Calculated properties

Compound	Symmetry	System	Functional	Remark	Result
rhombohedral Ga8Pt6Ge	R-3	-	r²SCAN	-	Pt-site Vzz -1.38 ×10²¹ V/m²; asymmetry parameter of the electric field gradient at Pt 0.89
CuAlSeS	I212121	holes	HSE06+SOC	-	Seebeck coefficient (1e+18 cm⁻³ doping, 900 K) 789 uV/K; Seebeck coefficient (1e+19 cm⁻³ doping, 900 K) 590 uV/K; Seebeck coefficient (1e+20 cm⁻³ doping, 900 K) 394 uV/K; Seebeck coefficient (1e+21 cm⁻³ doping, 900 K) 211 uV/K
orthorhombic ZrCuCsSe3	Cmcm	-	HSE06+SOC	-	thermoelectric power of the undoped crystal parallel to the a axis at 600 K -55 uV/K; thermoelectric power of the undoped crystal parallel to the a axis at 900 K -81 uV/K
orthorhombic Pt2WV	Cmmm	-	r²SCAN	-	Pt-site Vzz -13.2 ×10²¹ V/m²; asymmetry parameter of the electric field gradient at Pt 0.06
hexagonal Co8YLaB2	P6/mmm	-	r²SCAN	-	ρλ product along the least favorable axis 22.0 ×10⁻¹⁶ Ω m²; spin polarisation of the current 33 %
Fe5Si	Cmmm	-	r²SCAN+SOC	-	orbital moment μL of Si for spins parallel to the a axis -0.002 Bohr magnetons; orbital magnetic moment of silicon with spins along c -0.002 Bohr magnetons
tetragonal AuPt2Mg	P4/mmm	-	r²SCAN	-	Pt-site Vzz -7.33 ×10²¹ V/m²; asymmetry parameter of the electric field gradient at Pt 0.49
orthorhombic CuYBaSeS2	Cmcm	-	r²SCAN+SOC	-	undoped Seebeck coefficient α at 600 K (scattering rate ∝ DOS) -793 uV/K
Fe3Ga2	C2/m	-	r²SCAN	-	ρλ product along the least favorable axis 11.6 ×10⁻¹⁶ Ω m²; spin polarisation of the current 71 %
Ag2ZnSnTeS3	Cm	-	r²SCAN+rVV10	-	r.m.s. amplitude of vibration of sulfur parallel to the a axis at 298 K 0.135 Å; u_rms(S) along b at 298 K 0.128 Å; u_rms of S along c at 298 K 0.125 Å
P63/mmc InGaO3(11-20) on Pm-3m RbGeI3(100)	-	-	r²SCAN+rVV10 with HSE06 band edges	-	VBO (film − the substrate) -4.40 eV; CBO (film − the substrate) -1.47 eV
tetragonal Co9LaGe4	I4/mcm	-	r²SCAN+SOC	-	orbital magnetic moment of lanthanum with spins along c -0.008 Bohr magnetons; orbital moment μL of La for spins parallel to the a axis -0.014 Bohr magnetons
Hf2Fe3Co	R-3m	-	r²SCAN+SOC	-	orbital magnetic moment of hafnium with spins along c -0.036 Bohr magnetons; orbital magnetic moment of iron with spins along c 0.050 Bohr magnetons; orbital moment μL of Hf for spins parallel to the a axis -0.039 Bohr magnetons
orthorhombic AuCsP	Cmce	197Au nuclear gamma resonance (NGR) spectrum	r²SCAN+rVV10	-	quadrupole splitting (QS) at the Au site -7.62 mm/s; Au-site Vzz -71.1 ×10²¹ V/m²; asymmetry parameter of the electric field gradient at Au 0.26
tetragonal Bi4RuI2	I4/m	-	r²SCAN+SOC	The undoped crystal's own electrons and holes change the coefficient by 10 μV/K or more up to 10¹⁹ per cm³ at 600 K and up to 10²⁰ at 900 K, and the second set's often at heavier doping and lower temperature too. Those values, of which some even have their sign reversed, hang on the gap, and on giving electrons and holes the same relaxation time. r2SCAN usually makes a gap too narrow. HSE06 gives these bands a gap of 0.83 eV	intrinsic S at 300 K -586 uV/K
tetragonal AuAgLaSi2	I-4m2	197Au nuclear gamma resonance (NGR) spectrum	r²SCAN	-	quadrupole splitting (QS) at the Au site -1.20 mm/s; Au-site Vzz -11.3 ×10²¹ V/m²; asymmetry parameter of the electric field gradient at Au 0.00
Y4C2Bi	Cmcm	-	r²SCAN	-	total DOS at the Fermi energy calculated with SOC 0.20 per eV per atom
cubic Ru2Y	Fd-3m	-	r²SCAN	-	ΘCW 35 K
tetragonal Co5ZrSc4	P4/mmm	-	r²SCAN+SOC	-	magnetocrystalline anisotropy coefficient 0.033 MJ/m³; magnetocrystalline anisotropy (MCA) 0.0064 meV per magnetic atom
cubic BeTe(100) on a tetragonal ZnSnAs2(100) substrate, lattice match 3	-	-	r²SCAN+rVV10	not checked against measurements	VBO (film − the substrate) -0.13 eV; CBO (film − the substrate) 1.63 eV
orthorhombic La2Se5	Cmcm	-	r²SCAN+rVV10	-	visible light transmittance of a 10 nm film 66 %
CaMg2N2	P-3m1	O on N's site, in the growth that favours it most	r²SCAN with HSE06 band edges	-	E_f(q = +1, EF = E_VBM) -1.09 eV
tetragonal RhNiLaAsP	P4/nmm	-	r²SCAN	-	C12 92.8 GPa; C66 48.1 GPa
a-Co67Hf19Ni9Al5	-	-	r²SCAN	a learned potential made the glass; the density missed its lab check	mean coordination by solid-angle shells 12.190; mean bond length by solid-angle shells 2.623 Å